GaN(0001) with NH2 on three in four of the top Ga atoms and NH3 on the rest, recoil ejection of NH3 from the surface, COM kick to NH3 along the outward normal, E_recoil = 2.521 eV, 1 N-Ga bond to slab, group's N at depth 0.55 Å from topmost atom, A_cell = 1.05 nm², T = 0 K, one run; r2SCAN molecular dynamics (remark: may be off, as the trajectory didn't conserve energy well); change in NH3 height from 0 to 10.3 fs: 0.52 Å; change in NH3 height from 0 to 23.8 fs: 1.04 Å; change in NH3 height from 0 to 40.3 fs: 1.54 Å; change in NH3 height from 0 to 59.8 fs: 2.02 Å; change in NH3 height from 0 to 82.3 fs: 2.51 Å; change in NH3 height from 0 to 107.8 fs: 3.01 Å